TaWS4 (space group Cmm2)
functional: r²SCAN+rVV10
average Bader charge of Ta: 1.87 e
average Bader charge of W: 1.45 e
average Bader charge of S: -0.83 e

LuFe2Si2 (lutetium iron silicide) (space group I4/mmm)
functional: r2SCAN
cell volume per atom: 15.0 Å3/atom

TiCuAl (space group Cmcm)
functional: r2SCAN
3d-projected electron count per Ti site in the occupied bands: 3.0
Ti 3d-band center vs. E_F (occupied states): -1.79 eV
3d-projected electron count per Cu site in the occupied bands: 9.7
Cu 3d-band center vs. E_F (occupied states): -3.89 eV
3p-projected electron count per Al site in the occupied bands: 2.7
Al 3p-band center vs. E_F (occupied states): -3.32 eV

VCrPd4 (space group P4/mmm)
functional: r2SCAN
avg. Bader vol. (V): 10.2 Å^3
avg. Bader vol. (Cr): 10.7 Å^3
avg. Bader vol. (Pd): 16.4 Å^3

BaMn2Se3 (barium manganese selenide) (space group Cmcm)
functional: r²SCAN+rVV10 shifted to the HSE06 gap
calculated blueshift of the absorption onset from the bandgap: 0.34 eV
lowest photon energy with direct absorption coefficient α_dir ≥ 10 μm⁻¹: 3.16 eV
direct optical absorption coefficient α at λ = 589 nm: 0.00 per μm
ideal solar conversion efficiency of a 0.5 micron thick PV cell without phonon-assisted absorption: 11.7 %

ordered FrI0.75Cl0.25 (space group Cmmm)
functional: r²SCAN+SOC
valence-band spin-splitting energy: 0.00 meV
coefficient α of the SOC-induced valence-band spin splitting: 0.00 eV Å
spin-orbit-induced spin splitting in the conduction band: 0.00 meV
conduction band spin splitting parameter α_c: 0.00 eV Å

RbPmSe2 (rubidium promethium selenide) (space group R-3m)
functional: r²SCAN+rVV10
electron effective mass in the ab plane: 0.47 m_0
electron effective mass along c: 0.71 m_0

MoRh2Pt2 (space group C2/m)
functional: r2SCAN
C44: 180 GPa
C55: 123 GPa
C66: 161 GPa
C15: 32.3 GPa
C25: 1.9 GPa
C35: -31.9 GPa

cesium cadmium orthophosphate (space group P21)
functional: r2SCAN
b-axis hole mass m_h,b: 1.9 m_0
m_h* along c: 35 m_0

Rb2Pt3US6 (rubidium platinum uranium sulfide) (space group Fmmm)
functional: r2SCAN
U local moment: 1.84 μB

Bi3GaO6 (bismuth gallium oxide) (space group P21/c)
functional: r2SCAN
6s-projected electron count per Bi site in the occupied bands: 1.8
normalized first moment of the occupied Bi 6s projected density of states about the VBM: -8.48 eV
6p-projected electron count per Bi site in the occupied bands: 1.4
normalized first moment of the occupied Bi 6p projected density of states about the VBM: -3.86 eV
4s-projected electron count per Ga site in the occupied bands: 0.5
normalized first moment of the occupied Ga 4s projected density of states about the VBM: -5.94 eV

Ba3Lu2O5Te (space group P4/mmm)
functional: r2SCAN
energy above hull (E_hull): 0.0 meV atom⁻¹
atomisation energy per atom: 6.03 eV atom⁻¹
density: 7.18 g/cm^3
energy of formation including the spin-orbit interaction: -3.183 eV atom⁻¹